compound  case  theory  remark  result
bare monoclinic ZrO2(-111)  C atom (bonded to H, C and 2 Co) of intact adsorbed dicobalt hexacarbonyl tert-butylacetylene, coverage 0.75 per nm²  r2SCAN ΔSCF on r2SCAN+rVV10 geometries  not checked against measurements; at best metastable, as a reacted form is lower; less sure, as electrons probably drifted into a level that the hole pulls down  core-level C 1s binding-energy shift (relative to C bonded to H, C and 2 Co in gaseous CCTBA) -1.49 eV; final-state (screening) part of the C 1s shift (relative to C bonded to H, C and 2 Co in gaseous CCTBA) -0.97 eV
bare amorphous InGaZnO4  C atom (in a molecule with no bond to the surface; bonded to 3 H and Si; C-Si 1.86 Å; one of 3 alike) of intact adsorbed SiMe4, coverage 0.86 per nm²  PBEsol ΔSCF on r2SCAN+rVV10 geometries  not checked against measurements; one small patch, and a learned potential made the glass  core-level C 1s binding-energy shift (relative to C bonded to 3 H and Si in gaseous SiMe4) 0.32 eV
bare α-Al2O3(0001)  C atom (bonded to 3 H and N; C-N 1.49 Å; one of 2 alike) of intact adsorbed Ta(NMe2)5, coverage 0.73 per nm²  r2SCAN ΔSCF on r2SCAN+rVV10 geometries  not checked against measurements; partly dissociated, with a bond stretched by over 18%; at best metastable, as a reacted form is lower  core-level C 1s binding-energy shift (relative to C bonded to 3 H and N in gaseous Ta(NMe2)5) -0.30 eV; initial-state part of the C 1s shift (relative to C bonded to 3 H and N in gaseous Ta(NMe2)5) 0.52 eV; final-state (screening) part of the C 1s shift (relative to C bonded to 3 H and N in gaseous Ta(NMe2)5) -0.82 eV
AlN(0001), with three F for every four top Al atoms  C atom (in CH3; bonded to 3 H, and to Al of the surface) of reacted GaMe3 (split into C2H6Ga (on Al and F) and CH3 (on Al)), coverage 1.00 per nm²  r2SCAN ΔSCF on r2SCAN+rVV10 geometries  not checked against measurements; the slab has an unscreened polarization field; other products may be lower  core-level C 1s binding-energy shift (relative to C bonded to 3 H and Ga in gaseous GaMe3) -1.08 eV; initial-state part of the C 1s shift (relative to C bonded to 3 H and Ga in gaseous GaMe3) 0.09 eV; final-state (screening) part of the C 1s shift (relative to C bonded to 3 H and Ga in gaseous GaMe3) -1.17 eV
bare Cu(111) surface  C atom (in C4H10AlO; bonded to 3 H and Al) of the adsorbed product of the step AlMe2(OiPr) → AlMe(OiPr)* + Me*, coverage 1.14 × 10¹⁴ cm⁻²  PBEsol ΔSCF on r2SCAN+rVV10 geometries  not checked against measurements; the product may have lower forms; the hole is probably overscreened in this small cell  core-level C 1s binding-energy shift (relative to C bonded to 3 H and Al in gaseous AlMe2(OiPr), after adding the adsorbate-free surface's work function) -1.03 eV
bare (-111) surface of monoclinic HfO2  C atom (bonded to O and Co; one of 5 alike) of intact adsorbed dicobalt hexacarbonyl tert-butylacetylene, coverage 0.76 × 10¹⁴ cm⁻²  r2SCAN ΔSCF on r2SCAN+rVV10 geometries  not checked against measurements; at best metastable, as a reacted form is lower; less sure, as electrons probably drifted into a level that the hole pulls down  core-level C 1s binding-energy shift (relative to C bonded to O and Co in gaseous CCTBA, a mean over 6 such atoms) -1.02 eV; final-state (screening) part of the C 1s shift (relative to C bonded to O and Co in gaseous CCTBA, a mean over 6 such atoms) -0.98 eV
α-cristobalite SiO2(101) surface with 4.9 single silanol groups per nm²  C atom (in C4H11HfO3; bonded to 2 H, O and C; one of 2 alike) of the adsorbed product of the step O-Hf(OEt)3* + H2O → O-Hf(OH)(OEt)2* + EtOH (earlier: Hf(OEt)4 monomer binds at O-H and loses OEt as EtOH), coverage 0.61 × 10¹⁴ cm⁻²  HSE06 ΔSCF on r2SCAN+rVV10 geometries  not checked against measurements; the product may have lower forms  core-level C 1s binding-energy shift (relative to C bonded to 2 H, O and C in gaseous Hf(OEt)4) -0.09 eV
fluorinated wurtzite ZnO(10-10), with 11.9 F per nm²  C atom (in C2H6Al; bonded to 3 H and Al, and to Zn of the surface) of reacted AlMe2Cl (split into C2H6Al (on F, O and Zn) and Cl (on Zn)), coverage 0.75 per nm²  r2SCAN ΔSCF on r2SCAN+rVV10 geometries  not checked against measurements; the surface is metastable, as it has a lower form; other products may be lower  core-level C 1s binding-energy shift (relative to C bonded to 3 H and Al in gaseous AlMe2Cl) 0.30 eV; initial-state part of the C 1s shift (relative to C bonded to 3 H and Al in gaseous AlMe2Cl) 1.80 eV; final-state (screening) part of the C 1s shift (relative to C bonded to 3 H and Al in gaseous AlMe2Cl) -1.50 eV
bare TiN(100) surface  C atom (bonded to 3 H and C) of intact adsorbed HNEtMe, coverage 0.86 × 10¹⁴ cm⁻²  PBEsol ΔSCF on r2SCAN+rVV10 geometries  not checked against measurements; the hole is probably overscreened in this small cell  core-level C 1s binding-energy shift (relative to C bonded to 3 H and C in gaseous HNEtMe, after adding the adsorbate-free surface's work function) -1.48 eV
hydroxylated anatase TiO2 (001) facet with 4.7 singly coordinated OH groups per nm²  C atom (bonded to 3 H and S) of intact adsorbed MeSH, coverage 0.78 × 10¹⁴ cm⁻²  HSE06 ΔSCF on r2SCAN+rVV10 geometries  not checked against measurements; the real surface's full reconstruction is left out  core-level C 1s binding-energy shift (relative to C bonded to 3 H and S in gaseous MeSH) -0.72 eV
hydroxylated bixbyite Y2O3(111) surface with 3.1 bridging OH groups per nm²  C atom (in C2H5O; bonded to 2 H, O and C) of reacted EtOH (split into C2H5O (on Y) and H (on O)), coverage 0.52 × 10¹⁴ cm⁻²  r2SCAN ΔSCF on r2SCAN+rVV10 geometries  not checked against measurements; other products may be lower  core-level C 1s binding-energy shift (relative to C bonded to 2 H, O and C in gaseous EtOH) -2.13 eV; initial-state part of the C 1s shift (relative to C bonded to 2 H, O and C in gaseous EtOH) -0.76 eV; final-state (screening) part of the C 1s shift (relative to C bonded to 2 H, O and C in gaseous EtOH) -1.37 eV
beta-Si3N4 (0001) (clean surface)  C atom (bonded to 3 H and C; C-C 1.53 Å) of intact adsorbed Ru(EtCp)2, coverage 0.67 × 10¹⁴ cm⁻²  PBEsol ΔSCF on r2SCAN+rVV10 geometries  not checked against measurements; the surface is metastable, as it has a lower form; partly dissociated, with a bond stretched by over 18%  core-level C 1s binding-energy shift (relative to C bonded to 3 H and C in gaseous Ru(EtCp)2) 0.16 eV
Si(100)-(2×1) with two H atoms per dimer, one at each end  C atom (in C5H7CuO2; bonded to 3 H and C; one of 2 alike) of the adsorbed product of the step Si-H* + Cu(acac)2 → Si-Cu(acac)* + Hacac, coverage 0.85 × 10¹⁴ cm⁻²  r2SCAN ΔSCF on r2SCAN+rVV10 geometries  not checked against measurements; the product may have lower forms  core-level C 1s binding-energy shift (relative to C bonded to 4 H in gaseous CH4) -1.18 eV; initial-state part of the C 1s shift (relative to C bonded to 4 H in gaseous CH4) 0.86 eV; final-state (screening) part of the C 1s shift (relative to C bonded to 4 H in gaseous CH4) -2.04 eV
bare Mo(110)  C atom (in C8H13Pt; bonded to H, 2 C and Pt, and to Mo of the surface) of the adsorbed product of the step Pt(MeCp)Me3 → Pt(MeCp)Me2* + Me*, coverage 0.89 per nm²  r2SCAN ΔSCF on r2SCAN+rVV10 geometries  not checked against measurements; the product may have lower forms  core-level C 1s binding-energy shift (relative to C bonded to H, 2 C and Pt in gaseous Pt(MeCp)Me3, C-C 1.43 Å, C-Pt 2.33 Å, after adding the adsorbate-free surface's work function) -1.05 eV; initial-state part of the C 1s shift (relative to C bonded to H, 2 C and Pt in gaseous Pt(MeCp)Me3, C-C 1.43 Å, C-Pt 2.33 Å, after adding the adsorbate-free surface's work function) 1.38 eV; final-state (screening) part of the C 1s shift (relative to C bonded to H, 2 C and Pt in gaseous Pt(MeCp)Me3, C-C 1.43 Å, C-Pt 2.33 Å, after adding the adsorbate-free surface's work function) -2.43 eV
Ir(111)-(2×2) with 0.25 ML of O in fcc sites  C atom (bonded to 3 H and C) of intact adsorbed (1,3-cyclohexadiene)(methylcyclopentadienyl)iridium, coverage 0.98 × 10¹⁴ cm⁻²  r2SCAN ΔSCF on r2SCAN+rVV10 geometries  not checked against measurements; partly dissociated, with a bond stretched by over 18%; a bond of the surface opens  core-level C 1s binding-energy shift (relative to C bonded to 3 H and C in gaseous Ir(MeCp)(chd), after adding the adsorbate-free surface's work function) -0.63 eV; initial-state part of the C 1s shift (relative to C bonded to 3 H and C in gaseous Ir(MeCp)(chd), after adding the adsorbate-free surface's work function) 1.15 eV; final-state (screening) part of the C 1s shift (relative to C bonded to 3 H and C in gaseous Ir(MeCp)(chd), after adding the adsorbate-free surface's work function) -1.78 eV
bare CoSi2(111), ending in a Si-Co-Si trilayer  C atom (bonded to H, 2 C and Hf) of intact adsorbed HfCp(NMe2)3, coverage 0.91 per nm²  RPBE ΔSCF on r2SCAN+rVV10 geometries  not checked against measurements; partly dissociated, with a bond stretched by over 18%; the hole is probably overscreened in this small cell; a charge-transfer final state, so the main line may lie higher  core-level C 1s binding-energy shift (relative to C bonded to H, 2 C and Hf in gaseous HfCp(NMe2)3, after adding the adsorbate-free surface's work function) -0.71 eV